Compound	Symmetry	Case	Theory	Remark	Result
ordered Ta0.5Nb0.5N	P31m	-	PBEsol+DMFT	-	largest screened d-shell local moment in the paramagnetic phase 0.021 μB; largest instantaneous d-shell moment m_inst 1.630 μB; quasiparticle mass renormalisation 1.036
Ti-Mo-Au compound TiMoAu	P4/nmm	at the lattice parameters of TiNbAu	SCAN	-	density of states N(E) averaged over approximately EF ± 0.2 eV 0.578 states/eV per atom
Fe2BiNbO6 (iron bismuth niobium oxide)	R3	-	PBEsol+SOC	-	maximum spin magnetic moment on a single atom 3.577 μB; highest atom-resolved orbital moment mL in absolute value 0.067 μB
Hf-Sc-In compound Hf3Sc5In	Imm2	-	r2SCAN	-	average volume per atom 23.1 Å^3/atom
Ag3BiS4 (silver bismuth sulfide)	I-42m	-	r2SCAN+SOC	-	calculated band gap 0.00 eV
Co-Ni-Sn compound Co2NiSn2	R3m	-	HSE06	without LO-TO splitting	highest-frequency Γ mode without LO–TO splitting 244 1/cm
ordered In0.5Ga0.5Se	Cm	-	HSE06	-	calculated density 5.032 g/cm³; average nearest-neighbor distance 2.558 angstrom; unit-cell parameter a 6.375 angstrom; unit-cell parameter b 12.70 angstrom; c-axis lattice parameter 6.407 angstrom; cell angle beta (conventional cell) 119.3 deg
CoPt3	Pm-3m	-	MEAM (force field)	-	frequency of the lowest Γ-point optical mode (negative values denote imaginary frequencies) 124.3 1/cm
Ru-Ni-Cu compound RuNiCu	I4mm	-	HSE06	-	density of states N(E) averaged over approximately EF ± 0.2 eV 0.757 states/eV per atom; average band velocity magnitude at EF 4.132 10⁵ m/s
Pt-Cu-In compound Pt2CuIn	Fm-3m	-	HSE06	without LO-TO splitting	highest-frequency Γ mode without LO–TO splitting 178 1/cm
BeO2 (beryllium oxide)	Pa-3	-	PBEsol	-	static k value 13.9
Ba4Mn4Sn3Ge (barium manganese tin germanide)	I4mm	-	HSE06	not the ground state	net magnetization 1.64 μB/atom
NbB4 (niobium boride)	C2/m	-	LDA	-	density of states N(E) averaged over approximately EF ± 0.4 eV 0.279 states/eV per atom
ZrW2N3	Cm	-	mBEEF	-	density of states N(E) averaged over approximately EF ± 0.2 eV 0.315 states/eV per atom
Nb-Cu compound Nb2Cu	P4/nmm	-	LDA	-	density of states N(E) averaged over approximately EF ± 0.4 eV 0.772 states/eV per atom
WSi5C6	P3m1	-	HSE06	-	density of states N(E) averaged over approximately EF ± 0.4 eV 0.118 states/eV per atom; VRH shear modulus G 170.3 GPa; isotropic Young's modulus in the Voigt–Reuss–Hill (VRH) scheme 412.6 GPa; second-order elastic constant C11 505.0 GPa; second-order elastic constant C12 130.0 GPa; second-order elastic constant C13 80.07 GPa